With PBEsol, we obtain for MoN₅Ti₄ in I4/mmm an E_form of -1.6 eV atom⁻¹.
Calculations on TaTe₄W in Cmm2 with rSCAN (remark: doubtful: it includes the strain energy of another functional's geometry) yield an E_form of -0.2 eV atom⁻¹.
With HSE06, we obtain for Al₂CaP₂ in P6₃/mmc an E_form of -0.8 eV atom⁻¹.
Calculations on Cr2MoCo5 in Cmmm with r2SCAN+rVV10 yield an E_form of 0.3 eV atom⁻¹.
Calculations on GaIn₅N₃Sb₃ in Pmm2 with r2SCAN yield an E_form of 0.1 eV atom⁻¹.
With r2SCAN, we obtain for Al₅Co₂CuNi₂ in Amm2 (remark: doubtful: it includes the strain energy of another functional's geometry) an E_form of -0.5 eV atom⁻¹.
With rev-vdW-DF2, we obtain for GaHS in P1 an E_form of -0.5 eV atom⁻¹.
With HSE06, we obtain for CePbZn in P6₃/mmc (remark: doubtful: it includes the strain energy of another functional's geometry) an E_form of -0.4 eV atom⁻¹.
With r2SCAN, we obtain for In2Al4As5Bi in P3m1 an E_form of -0.4 eV atom⁻¹.
With WC, we obtain for Ag₂CuNbS₃Te in Cc (remark: doubtful: it includes the strain energy of another functional's geometry) an E_form of -0.4 eV atom⁻¹.
Calculations on AgBaGa₂In in Imm2 with rMS-RPBEl (remark: doubtful: it includes the strain energy of another functional's geometry) yield an E_form of -0.4 eV atom⁻¹.
With SevenNet-l3i5 (machine-learned potential), we obtain for CaGaGe in P6₃/mmc an E_form of -0.5 eV atom⁻¹.